[DD-r2SCAN] zinc-blende ZnSe (F-43m), As on Se's site, in its lowest form at each charge (remark: not checked against measurements): Ω_rel at q = 0 = 1.8 Å³, slope of the defect formation energy versus biaxial strain in the (001) plane (tensile positive) for charge state 0 = -6 meV/%, strain derivative of the defect formation energy for uniaxial stress along [110] (tensile strain positive), charge state 0, minimum over defect orientations = -17 meV/%, rate of change of the formation energy with uniaxial-stress tensile strain along [110], q = 0, highest value over orientations = 11 meV/%
[HSE06] monoclinic ZrO2 (P21/c), Sc on Zr's site next to Ta on Zr's site, in its lowest form at each charge (remark: not checked against measurements): Ω_rel at q = 0 = -4.3 Å³, slope of the defect formation energy versus biaxial strain in the (001) plane (tensile positive) for charge state 0 = 88 meV/%, dE_f/dε (uniaxial stress ∥ [100], tensile ε > 0, q = 0) = 24 meV/%
[optB86b-vdW on r2SCAN geometries] niobium trialuminide (I4/mmm), solute Bi atoms, chemical-potential range limited by precipitation of the pure elements or by vacancies forming spontaneously, without other compounds as competing phases (remark: the same calculation in r2SCAN missed its lab check): equilibrium E_a for Al-vacancy-assisted diffusion from the ground-state site, Nb-rich = 1.80 eV, equilibrium activation energy Q for diffusion via Al vacancies in the Al-rich limit, measured from its lowest-energy site = 2.36 eV
[TASK on r2SCAN geometries] InGaZnO4 (R3m) with I on 2.78% of the O sites (1.4×10²¹ cm⁻³), crystal with Ga and Zn in separate layers, periodic array of neutral dopants, site beside 1 Ga and 3 Zn, at the undoped r2SCAN lattice, no spin-orbit coupling (remark: the same calculation in HSE06 missed its lab check): conductivity effective mass along c (pristine host, rigid-band model, same electron density) = 0.557 m₀, optical effective mass perpendicular to the c axis (undoped host, rigid bands, same electron concentration) = 0.444 m₀
[r2SCAN+rVV10] defective SrHfO₃ in the perovskite structure with 1 O vacancy and 2 Hf-site Er per 8 f.u., lowest-energy configuration found, zero stress, space group Pm, pseudocubic axes with a ≤ b ≤ c (remark: this method missed its lab check): soft-mode wavenumber along a = 71 cm^-1, soft-mode frequency along the b axis = 221 cm^-1, c-axis soft-mode frequency = 221 cm^-1, fractional soft-mode contribution to ε_ion along a = 0.12, ratio of the soft-mode dielectric strength to the ionic permittivity along b = 0.14, fraction of the c-axis ionic permittivity due to the soft mode = 0.12
[LAK on r2SCAN geometries] amorphous In-Ga-Zn oxide (In:Ga:Zn = 5:1:6), O atom (bonded to 2 In and 1 Zn; 3.95 Å from the defect) at interstitial H (charge -1; as H on metal; nearest metals Zn at 1.7 Å, In at 1.9 Å, Zn at 2.2 Å, Zn at 3.3 Å and Zn at 3.3 Å) (remark: such values missed their lab check; a learned potential made the glass; usually not the lowest form at this charge): C_Q (e²qQ/h) of ¹⁷O = 2.93 MHz
[RPBE on rescaled r2SCAN geometries] titanium (P6₃/mmc), unsupported nanowire of diameter 0.78 nm with its axis along [10-10], made, 14 atoms per unit cell (remark: partly reconstructed from the ideal cut; a lower magnetic state may have been missed; functionals differ widely on its moments): N(E_F) = 2.20 states/(eV atom)
[RPBE//rev-vdW-DF2] HCHO* → HCO* + H* on Ru(0001) at a MeCp precoverage of 1.9 nm⁻², 1.59 nm² surface supercell (remark: an adsorbed state may be short-lived): transition-state energy relative to the separately adsorbed products = 0.55 eV
[ωB97M-V//r2SCAN+rVV10] fluorinated monoclinic ZrO2(-111), with 18.0 F per nm², reaction Zr(CH3)* + 3 F* → Zr vacancy + ZrF3(CH3)(g) at a top Zr atom (originally bonded to 6 F; already out on the surface, 6.4 Å from its lattice site), in a rebuilt form of the surface, 1.33 nm² cell (remark: not checked against measurements; includes a rearrangement of the surface; the surface has many rebuilt forms, and lower ones may exist; the surface is metastable, as it has a lower form): energy change on desorption of the etch product = 2.52 eV
[r²SCAN] monoclinic HfO2 (P21/c), W on Hf's site next to interstitial H, net spin 2 μB at charge -1 and 1 μB at charge -2, in a metastable form at charge -2 (remark: one charge would lose its carrier to a band; the host also self-traps holes; such energies were too low in their lab check): vertical photoluminescence energy for hole capture at charge -2 = 3.66 eV
[r²SCAN] amorphous ternary oxide containing indium and gallium in a mole ratio of 1 to 5, O atom (neighbours Ga at 1.85 Å (which has 4 O), Ga at 1.91 Å (5 O), In at 2.10 Å (5 O); 3.71 Å from the defect) at an O vacancy holding one H (charge -1; as H on metal; the missing O was bonded to 1 In and 2 Ga; nearest metals Ga at 1.7 Å, In at 1.8 Å, Ga at 2.2 Å, Ga at 3.2 Å and Ga at 3.3 Å) (remark: not checked against measurements; a learned potential made the glass; metals trap two of the electrons, and in HSE06 such forms are almost never as stable as charge +1; without the cell's charged background, about 0.2 eV higher per unit of positive charge; with the core hole its sign may differ): O 1s XPS binding energy shift (initial-state approximation) referenced to the mean of all O sites in the defect-free film = -0.13 eV, initial-state ΔBE(O 1s) vs. the same atom without the defect = -0.69 eV
[r2SCAN+rVV10] Si(100)-(2×1), with one F on each dimer atom, etch step (*Si)2(*SiF)SiF + CF3(g) → (*Si)2SiF(CF3) + *SiF• (CF3• breaking the Si-Si dimer bond), 1.18 nm² cell: Si-C distance at the transition state (a bond that the reaction forms) = 2.55 Å, TS bond distance of the Si–Si bond cleaved in the reaction = 2.50 Å, lower bound for the imaginary wavenumber at the transition state = 204 cm^-1